First-principles data

[r²SCAN+U] Gd2Mo3O12 (C2/c): bulk modulus = 74 GPa